We ran r2SCAN+rVV10//rev-vdW-DF2 on Al(C2H5)(CH3) adsorbate on D0₂₃-type ZrAl3(110), Al termination (remark: the same calculation in rev-vdW-DF2 missed its lab check; some starts fell apart, so it may be short-lived) and found that its formation energy with Al(s), CH4(g) and H2(g) as reference states is 1.48 eV.
When F-43m ZnSe containing 6.9×10²⁰ cm⁻³ of Sb_Se defects (3.12% of Se sites) (periodic array of neutral dopants, at the undoped r2SCAN lattice, a competing form, site symmetry 3m) is calculated with r2SCAN (remark: not checked against measurements), the total energy relative to the favored structure with -43m site symmetry is -0.03 eV, the average first-shell distance around antimony is 2.579 Å, the shortest bond length around Sb is 2.538 Å, the longest bond length around Sb is 2.700 Å, the off-site displacement of the antimony atom is 0.04 Å and the net magnetic moment per dopant is 1 μB.
When the decomposition of CCCHCCC* to CCHCC* + C2* on the (110) face of IrAl terminated by both aluminum and iridium and carrying 15.6 Al adatoms per square nanometer (slab cell with a surface area of 1.02 nm²) is calculated with optB88-vdW//rev-vdW-DF2 (remark: the same calculation in rev-vdW-DF2 missed its lab check on clean surfaces' barriers; the surface itself rearranges; an adsorbed state may be short-lived; the barrier may be too high, as the path starts above the reactants' lowest state), the intrinsic activation energy of the surface step, from the adsorbed reactant is 2.05 eV and the activation energy of the reverse reaction from the separately adsorbed products is 1.49 eV.
We ran r2SCAN-D4/SMD//B3LYP-D4 on the H2F3⁻-induced splitting of the Si–N bond of the water-solvated silicon nitride cluster Si(NHSiH3)2(NH2)-NHSiH3 (3 additional explicit water molecules, 1 M etchant, associative mechanism) (remark: this method missed its lab check) and found that its free energy of the pre-reaction complex with respect to the isolated reactants at 25 °C is -12.6 kJ/mol, its activation free energy from the separated reactants to the first transition state (Si–F bond formation) at 25 °C is 17.6 kJ/mol, its relative Gibbs energy of intermediate 1 (adduct, 25 °C, separated reactants = 0) is -49.9 kJ/mol, its Gibbs free energy of TS2 (2 H transfers) relative to the separated reactants at 25 °C is -24.7 kJ/mol, its ΔG of the second intermediate vs. separated reactants (adduct, 25 °C) is -34.0 kJ/mol and its ΔG(INT3, adduct) vs. separated reactants at 25 °C is -33.8 kJ/mol.
When an O atom (of a hydroxyl; neighbours Zn at 2.01 Å (which has 4 O), Ga at 2.04 Å (5 O), Zn at 2.23 Å (5 O); H at 0.987 Å; 0.99 Å from the defect) at interstitial H (charge +1; as a hydroxyl; nearest metals In at 2.5 Å, Zn at 2.5 Å, Zn at 2.5 Å, Ga at 2.7 Å and Ga at 3.0 Å) in amorphous In-Ga-Zn-O (In:Ga:Zn = 3:1:2) (broadening = 1 eV, energy calibrated to expt. ZnO peak) is calculated with LAK with a full core hole on r2SCAN geometries (remark: not checked against measurements; a learned potential made the glass), the peak absorption cross section at the oxygen K edge (1st peak out of 3) is 1.25 Mb, the cross section at the 2nd of 3 maxima in the O K-edge NEXAFS is 1.13 Mb and the σ_peak (O K-edge XAS, peak 3 of 3) is 0.83 Mb.
We ran r2SCAN+rVV10 on rock salt GaN with Mg on 4.17% of the cation sites and Ta on 2.08% of the cation sites (stress-free, one quasi-random Ga45Mg2TaN48 cell) (remark: this method missed its lab check) and found that its energy relative to the wurtzite phase is 791.2 meV per formula unit.
We ran r2SCAN+rVV10 on tetragonal Hf0.5Zr0.5O2:S (P42/nmc), 1.56% anion-site substitution (stress-free, Hf16Zr16O63S SQS supercell, one configuration) and found that its Born effective charge Z* of Hf (average) is 5.31 e, its Born effective charge Z* of Zr (average) is 5.37 e, its Born effective charge Z* of O (average) is -2.68 e and its Born effective charge Z* of S (average) is -1.99 e.
When Al-site In near the a-Al2O3/a-InGa3Zn2O8 interface (within a-Al2O3, 1.3 Å beyond interface 2, first shell of 4 O) is calculated with r2SCAN (remark: one site in one model; shallow levels aren't counted), the thermodynamically stable charge state for all Fermi levels in the gap of amorphous InGa3Zn2O8 is 0.00 e.
We ran RPBE on rescaled rev-vdW-DF2 geometries on Zr-doped stepped Ru(10-15) (one dopant atom on the Ru site 0.8 Å below the surface) (remark: the same calculation in rev-vdW-DF2 missed its lab check on pure metals) and found that its substitution energy of Zr for Ru relative to bulk Zr and bulk Ru is -1.62 eV and its E_segr from a like site at 3.9 Å depth to this site (negative if exothermic) is -1.03 eV.
We ran r2SCAN on an O atom (bonded to 2 In and 1 Ga; 1.99 Å from the defect) at interstitial H (charge -1; as a hydroxyl; nearest metals Ga at 2.6 Å, In at 2.7 Å, In at 2.7 Å, In at 2.8 Å and Ga at 3.0 Å) in a-InGaO (In:Ga = 2:1) (remark: such values missed their lab check; a learned potential made the glass; it may ionize in a larger cell; metals trap two of the electrons, and in HSE06 such forms are almost never as stable as charge +1; the sign means little, as η is near 1) and found that its C_Q(¹⁷O) is -3.85 MHz and its quadrupolar asymmetry parameter η_Q is 0.98.
When the aqueous cleavage of the Si-O bond of Si(C(CH3)3)(OH)2-OSiH3 (a cluster model of a low-k film or a silane's monolayer) by HF (3 further explicit waters, etchant at 1 mol/L, associative path) is calculated with r2SCAN-D4/SMD//B3LYP-D4 (remark: this method missed its lab check), the free energy of the pre-reaction complex with respect to the isolated reactants at 25 °C is 13.6 kJ/mol, the Gibbs free energy of the first transition state (Si-F bond formation and H transfer) relative to the separated reactants at 25 °C is 71.2 kJ/mol, the relative Gibbs energy of intermediate 1 (adduct, 25 °C, separated reactants = 0) is 64.4 kJ/mol, the ΔG of the second intermediate vs. separated reactants (adduct, 25 °C) is 58.2 kJ/mol and the ΔG of the product complex vs. separated reactants (25 °C) is 3.4 kJ/mol.
When the gas-phase ligand exchange Nb(N(CH3)2)5 + Si2H6 → NbH(N(CH3)2)4 + CH3N(CH3)SiH2SiH3 is calculated with PBE0-D3(BJ)//ωB97X-D3(BJ) (remark: not checked against measurements), the 298 K reaction enthalpy is 15.9 kJ/mol.
We ran DD-r2SCAN on Sc_Si-P_C in 4H-SiC (P63mc, no. 186) (on the quasi-cubic site of C and the quasi-cubic site of Si, net spin 1 μB at charge +1 and 0 μB at charge 0) (remark: such values missed their lab check) and found that its vertical transition energy for radiative electron capture, initial charge state +1 is 2.60 eV, its vertical photoionisation energy for electron release from charge state 0 is 3.39 eV, its vertical emission energy for radiative capture of a hole by the defect in charge state 0 is 0.11 eV and its E_abs for hole photoemission to the valence band from q = +1 (vertical) is 0.90 eV.
We ran one-shot HSE06 on r2SCAN+rVV10 orbitals and geometries on bulk rock salt (Fm-3m) GaN (remark: not checked against measurements) and found that its energy referenced to the bulk hexagonal wurtzite (P63mc) crystal is 971.7 meV per cation.
We ran r2SCAN+rVV10 on polar orthorhombic (Pca21) HfO2 with Mg on 6.25% of the cation sites and compensating vacancies on 3.12% of the O sites ((001) film at -2% biaxial strain, one quasi-random Hf30Mg2O62 cell, uniform polarization reversal with the polar and spacer layers swapping roles) and found that its average anion displacement relative to the cations is 0.501 Å and its path-averaged effective charge of an anion is -2.04 e.
When gaseous As(NH2)(OtBu) (name: amido(tert-butoxo)arsenic) is calculated with ωB97M-V//ωB97X-D3(BJ) (remark: not checked against measurements), the EA (adiabatic) is 0.85 eV.